DFT results

r²SCAN gives silver at the indium position in zinc-blende InP (q = -2) (remark: such values missed their lab check, which had only other elements; one k-point can split like atoms by about 0.3 eV) an initial-state chemical shift of the P 2p binding energy with respect to the defect-free host, averaged over 4 atoms located 2.5 Å from the center of the defect of -0.84 eV and an initial-state chemical shift of the In 3d binding energy with respect to the defect-free host, averaged over 12 atoms located 4.1 Å from the center of the defect of -0.58 eV.